First-principles data

## BaCrMnAs2 (space group Cccm)
r²SCAN results
density: 5.73 g/cm³
energy above competing phases: 7 meV/atom
cohesive energy: 3.75 eV/atom
states at Fermi level: 0.41 per eV per atom

## wurtz-kesterite Cu2ZnGeSe4
r²SCAN results
density: 5.54 g/cm³
cohesive energy: 3.34 eV/atom
measured: Cu2ZnGeSe4 (tetragonal): density 5.52 g/cm³ (calculated from X-ray cell)

## Cr2SbO6 (space group P42/mnm)
PBE+U results
density: 5.54 g/cm³
states at Fermi level: 0.30 per eV per atom

## Ag3SCl (space group Pm-3m)
r²SCAN results
density: 5.78 g/cm³
cohesive energy: 2.82 eV/atom